Calculated properties

Formula; Space group; System; Theory; Remark; Result; observed
rhombohedral GaSbSe2Te; R3m; -; MACE-MPA-0+D3(BJ) (machine-learned potential); -; formation energy from the elements -0.3 eV atom⁻¹; -
monoclinic SiGe; P21/m; biaxially strained by -2.4% in the (001) plane; DFT (PBE); -; theoretical band gap 0.1 eV; Si0.5Ge0.5 (alloy, amorphous): optical gap 1.45 eV (film, hydrogenated a-Si,Ge:H, about 50 at.% Ge, glow discharge, Tauc plot)
NiCu; Pmmn; +1.5% biaxial strain in the (001) plane; DFT (PBEsol); -; "DOS near EF (about ±0.2 eV) 0.975 states/eV per atom; average band velocity magnitude at EF 2.332 10⁵ m/s; spin polarization near the Fermi level -45.77 %; largest atomic spin magnetic moment 0.308 μB; E(ε) − E(0) 4.103 meV atom⁻¹; ⟨σ∥⟩ (tension positive) 4.440 GPa"; -
rhombohedral silver aluminum telluride; R-3m; -; DFT (PBE); -; formation energy from the elements -0.2 eV atom⁻¹; -
orthorhombic HfZr2TiO8; C222; -; hybrid DFT (HSE06); -; theoretical direct band gap 4.628 eV; -
Bi4Se3Te3; -; free-standing 2D crystal; DFT (r2SCAN); doubtful; electron affinity 4.5 eV; -
ScCu2GaO4; P-3m1; +3% biaxial strain in the (0001) plane; GW (G0W0 from PBE); -; theoretical direct band gap 2.225 eV; -
ferroelectric lithium tantalate; R3c; biaxially strained by +1.5% in the (0001) plane; DFT (PBEsol); -; ε⊥ (normal to the (0001) plane) -0.896 %; -
wurtzite gallium nitride; -; biaxially strained by -1.5% in the (11-20) plane; PBE+D3(BJ); -; "E(ε) − E(0) 6.419 meV atom⁻¹; ⟨σ∥⟩ (tension positive) -5.666 GPa"; -
rhombohedral GeSb2Se4; R3m; -; DFT-LDA; doubtful: the gap is so narrow that the bands may be inverted; directional harmonic mean hole mass ⟨1/mh*⟩⁻¹ 0.135 m₀; -
trigonal AuCuCoSn; P3m1; -; DFT (PBEsol); -; "DOS near EF (about ±0.2 eV) 0.636 states/eV per atom; average band velocity magnitude at EF 3.448 10⁵ m/s; Drude plasma energy ħω_p averaged over directions 3.943 eV; basal-plane Drude plasma energy ħω_p 4.147 eV; free-carrier plasma energy in the c direction 3.498 eV; direction-averaged ρλ 12.97 10⁻¹⁶ Ω m²"; -
hexagonal TiMoS2Se2; P-6m2; -; DFT (r2SCAN); -; DOS near EF (about ±0.2 eV) 0.307 states/eV per atom; -
ScSbSeTe2; -; sheet, +2.4% biaxial strain in its plane; DFT (PBE); without LO-TO splitting; top zone-centre optical mode 222 1/cm; -
hexagonal Ag4In; P-6m2; -; DFT (PBEsol); -; average volume per atom 18 Å³ per atom; -
tetragonal Sr2MoCrO6; P4/mmm; -; DFT-LDA; not the ground state; "DOS near EF (about ±0.2 eV) 0.400 states/eV per atom; spin polarization near the Fermi level 38.82 %"; -
orthorhombic MnFe2PtNi8; Pmm2; -; DFT (r2SCAN); -; magnetization M 1.3 μ_B/atom; -